Calculated properties

| Compound | Space group | System | Functional | Remark | Result |
|---|---|---|---|---|---|
| LaNb₂Ru₃ | No. 123 | +2.4% (100) biaxial strain | r²SCAN+SOC | - | electronic density of states near the Fermi level (within about 0.2 eV) 0.634 states/eV per atom; elastic strain energy 21.10 meV atom⁻¹; average of the two in-plane principal stresses (tension taken as positive) 7.494 GPa |
| Ti2AgAl3 | Cmmm | - | LDA | - | electronic density of states near the Fermi level (within about 0.2 eV) 0.532 states/eV per atom |
| FeGa₂Si | No. 194 | -3.6% (0001) biaxial strain, out-of-plane dimension fixed | vdW-DF3-opt1 | - | electronic density of states near the Fermi level (within about 0.2 eV) 0.401 states/eV per atom; elastic strain energy 46.87 meV atom⁻¹; average of the two in-plane principal stresses (tension taken as positive) -16.34 GPa |
| Ta₂SiP₃ | No. 115 | fixed Hf₂SiP₃ cell | r2SCAN | - | electronic density of states near the Fermi level (within about 0.2 eV) 0.265 states/eV per atom; Drude ħω_p (rms average over x, y and z) 3.477 eV; bare in-plane plasma frequency ω_p,ab 4.051 eV; bare c-axis plasma frequency ω_p,c 1.859 eV; bulk resistivity × MFP, directional mean 24.13 10⁻¹⁶ Ω m²; basal-plane ρλ 18.03 10⁻¹⁶ Ω m² |
| Ti₂RhAl₃ | No. 156 | - | PBEsol | - | electronic density of states near the Fermi level (within about 0.2 eV) 0.603 states/eV per atom; Hill shear modulus 44.25 GPa; VRH Young's modulus 118.1 GPa; c11 174.3 GPa; c12 99.54 GPa; c13 64.05 GPa |
| RhCu₂In | No. 119 | - | r2SCAN | - | electronic density of states near the Fermi level (within about 0.2 eV) 0.325 states/eV per atom; avg. Fermi velocity v_F 7.855 10⁵ m/s; Drude ħω_p (rms average over x, y and z) 6.190 eV; bare in-plane plasma frequency ω_p,ab 5.301 eV; bare c-axis plasma frequency ω_p,c 7.664 eV; bulk resistivity × MFP, directional mean 10.44 10⁻¹⁶ Ω m² |
| W₂CSi | No. 31 | - | HSE06 | - | electronic density of states near the Fermi level (within about 0.2 eV) 0.345 states/eV per atom |
| Nb₂Cr₃Mo | No. 166 | -0.5% (0001) biaxial strain | MN15-L | - | electronic density of states near the Fermi level (within about 0.2 eV) 1.106 states/eV per atom |
| Cu₂Rh₃Al₅ | No. 123 | - | WC | - | electronic density of states near the Fermi level (within about 0.2 eV) 0.278 states/eV per atom |
| Rb2NaCaF6 | Fm-3m | at 3 GPa | r2SCAN | doubtful: a missing or small moment may come from starting with too little spin, or none | electronic density of states near the Fermi level (within about 0.2 eV) 1.945 states/eV per atom |
| TaW3 | Immm | +1% biaxial strain in the (001) plane | r²SCAN+SOC | - | electronic density of states near the Fermi level (within about 0.2 eV) 0.335 states/eV per atom; avg. Fermi velocity v_F 7.485 10⁵ m/s; elastic strain energy 4.723 meV atom⁻¹; average of the two in-plane principal stresses (tension taken as positive) 4.450 GPa |
| Zr2N2Te | P63/mmc | +2% biaxial strain in the (0001) plane | MS-PBEl | - | electronic density of states near the Fermi level (within about 0.2 eV) 0.080 states/eV per atom; elastic strain energy 10.18 meV atom⁻¹; average of the two in-plane principal stresses (tension taken as positive) 4.919 GPa |
| Cu₅Ga | No. 65 | -1% (001) biaxial strain | LDA | - | electronic density of states near the Fermi level (within about 0.2 eV) 0.301 states/eV per atom |
| CoGe₂ | No. 225 | fixed CoSi₂ cell | PBEsol | - | electronic density of states near the Fermi level (within about 0.2 eV) 0.388 states/eV per atom; avg. Fermi velocity v_F 7.055 10⁵ m/s; maximum spin magnetic moment on a single atom 0.000 μ_B |
| RbF₂ | No. 139 | fixed CsF₂ cell | HSE06 | - | electronic density of states near the Fermi level (within about 0.2 eV) 0.977 states/eV per atom; avg. Fermi velocity v_F 2.185 10⁵ m/s |
| BaSrTa₂N₂S₄ | No. 107 | - | r²SCAN+rVV10 | - | electronic density of states near the Fermi level (within about 0.2 eV) 0.101 states/eV per atom |
| Be₂Au | No. 227 | - | N12 | - | electronic density of states near the Fermi level (within about 0.2 eV) 0.131 states/eV per atom |
| Gd₂In | No. 194 | - | PBEsol+U | - | electronic density of states near the Fermi level (within about 0.2 eV) 0.948 states/eV per atom; DOS spin polarization near E_F 47.27 %; maximum spin magnetic moment on a single atom 7.139 μ_B |
| Ta3Ti2CN4 | P-6m2 | on the lattice of Ta3V2CN4 | vdW-DF2 | - | electronic density of states near the Fermi level (within about 0.2 eV) 0.509 states/eV per atom; maximum spin magnetic moment on a single atom 0.001 μ_B |
| La₃C | No. 166 | - | OFR2 | - | electronic density of states near the Fermi level (within about 0.2 eV) 1.288 states/eV per atom; avg. Fermi velocity v_F 2.517 10⁵ m/s |
| InTiZnGa | No. 47 | - | vdW-DF-cx | - | electronic density of states near the Fermi level (within about 0.2 eV) 0.314 states/eV per atom; avg. Fermi velocity v_F 6.335 10⁵ m/s |
| WMoNiAl | No. 216 | - | r2SCAN | doubtful: a missing or small moment may come from starting with too little spin, or none | electronic density of states near the Fermi level (within about 0.2 eV) 0.778 states/eV per atom; avg. Fermi velocity v_F 3.245 10⁵ m/s |
| LiO₈ | No. 8 | pressure: 1.5 GPa | HSE06 | doubtful: it relaxed to a cell whose proportions differ from the given one's by over 8% | electronic density of states near the Fermi level (within about 0.2 eV) 0.158 states/eV per atom |
| Sc3AgZn3Si2 | P-62m | - | HSE06 | - | electronic density of states near the Fermi level (within about 0.2 eV) 0.184 states/eV per atom |
| Y₂Si₃ | No. 43 | fixed Sc₂Si₃ cell | r2SCAN | - | electronic density of states near the Fermi level (within about 0.2 eV) 0.319 states/eV per atom |
| TaRu₃ | No. 194 | - | LAK | - | electronic density of states near the Fermi level (within about 0.2 eV) 1.128 states/eV per atom |
| Ta₂Ru₃Al | No. 123 | - | optB88-vdW | - | electronic density of states near the Fermi level (within about 0.2 eV) 0.813 states/eV per atom |
| HfTi3Mo2Pt2 | I4mm | +2.4% biaxial strain in the (110) plane, other dimensions held | vdW-DF2 | - | electronic density of states near the Fermi level (within about 0.2 eV) 0.709 states/eV per atom; elastic strain energy 19.33 meV atom⁻¹; average of the two in-plane principal stresses (tension taken as positive) 7.403 GPa |
| Ge₃S₄Se₂ | No. 12 | - | rVV10 | - | electronic density of states near the Fermi level (within about 0.2 eV) 0.131 states/eV per atom; Hill shear modulus 18.66 GPa; VRH Young's modulus 48.23 GPa; isotropic Poisson ratio (VRH) 0.292 |
| D019 Ni₃Sn | - | - | revTPSS | - | electronic density of states near the Fermi level (within about 0.2 eV) 0.589 states/eV per atom |
| Ru₃Co₂Al₅ | No. 10 | - | HSE06 | - | electronic density of states near the Fermi level (within about 0.2 eV) 0.285 states/eV per atom |
| LaTiAs | P4/nmm | - | SCAN | - | electronic density of states near the Fermi level (within about 0.2 eV) 0.860 states/eV per atom |